* In2Te (C2/m), (001) surface, 12.6 Å film: hybrid DFT (HSE06) (remark: doubtful) work function 4.28 eV
* In4Se3S, neutral indium vacancy (V_{In}) (site 3 of 8) in a sheet, 32-atom cell: PBEsol+D3 (remark: doubtful) work function 5.53 eV
* Cu2P, (111)-oriented film, about 12 Å thick: DFT (r2SCAN) work function 4.71 eV
* (010) Al5Rh6Ti surface (Cmmm, #65), 19.0 Å film: DFT-LDA work function 5.17 eV
* (110) SnAgMg surface (I4/mmm, #139), 9.0 Å film: DFT-LDA work function 3.94 eV
* (100) Zn5Ag2Ni surface (I4/mmm, #139), 10.0 Å film: DFT (PBEsol) work function 4.49 eV
* (001) InSc3Mg surface (Cmcm, #63), 7.0 Å film: DFT (r2SCAN) work function 3.62 eV
* Ti4Nb2Mo (P-1), (001) surface, 12.1 Å film: DFT (PBEsol) work function 3.99 eV
* AuPdCa2, (110)-oriented film, about 10 Å thick, with Ba for the outermost Ca: DFT (PBEsol) work function 2.02 eV
* VHf2TaC4 (R-3m), (11-20) surface, 6.3 Å film: DFT (r2SCAN) work function 3.54 eV
* V5Ir4Pt (P4/mmm), (101) surface, 10.7 Å film: DFT (r2SCAN) work function 4.29 eV
* (001) In4RuLa surface (Pmma, #51), 14.8 Å film: DFT (r2SCAN) work function 3.32 eV
* (11-20) MoCrCN surface (P3m1, #156), 5.6 Å film: DFT (r2SCAN) work function 4.18 eV
* TiHf2Se2Te4, bismuth substituting for tellurium (Bi_{Te}) (next to 3 Hf) in a sheet, 1 in 12: WC work function 5.05 eV
* (010) RuTaSi surface (Pnma, #62), 7.7 Å film: DFT (r2SCAN) work function 4.71 eV
* (100) La3GeN surface (P4/mbm, #127), 3.5 Å film: hybrid DFT (HSE06) work function 2.50 eV
* (010) Ni2TiNa2S4 surface (C2/m, #12), 7.0 Å film: DFT (PBEsol) work function 4.60 eV
* (110) Ag4Pd5Pt surface (P4/mmm, #123), 3.9 Å film: DFT (PBEsol) work function 5.05 eV
* Na3Bi (P-3c1), (10-10) surface, 13.5 Å film: DFT-LDA work function 3.77 eV
* AlZr2Si2, (100)-oriented film, about 8 Å thick (on the ordered crystal's own axes), with Ga for the outermost Al: N12-SX work function 4.02 eV
* (001) Mo5W6Nb surface (Immm, #71), 20.1 Å film: HISS work function 4.81 eV
* (11-20) Hf2Te3 surface (R-3, #148), 10.3 Å film: hybrid DFT (HSE06) work function 4.52 eV
* Pd2RuHf3, (110)-oriented film, about 9 Å thick, with Pt for the outermost Pd: DFT-LDA work function 3.97 eV
* MnFe2CoNi2 (P4/mmm), (110) surface, 6.9 Å film: DFT (PBEsol) work function 4.63 eV
* (10-11) Bi4Rh2Mg surface (R-3m, #166), 3.9 Å film: hybrid DFT (HSE06) work function 4.35 eV
* (100) SnNbTa surface (I4mm, #107), 8.8 Å film: r2SCAN+SOC work function 3.94 eV
* ScHfRhZn (P4mm), (110) surface, 9.1 Å film: hybrid DFT (HSE06) work function 3.92 eV
* RuNiCuAl2 (I4mm), (100) surface, 8.9 Å film: hybrid DFT (HSE06) work function 3.98 eV
* (100) Ag4Au3 surface (C2/m, #12), 12.3 Å film: HISS work function 4.62 eV
* Au2Cu3In (P-62m), (10-10) surface, 4.2 Å film: r2SCAN+SOC work function 4.71 eV
* (100) PdNb2 surface (Fmmm, #69), 9.0 Å film: DFT (r2SCAN) work function 3.83 eV
* (10-10) Ga6RhSr2 surface (P-3m1, #164), 5.2 Å film: DFT (r2SCAN) work function 2.63 eV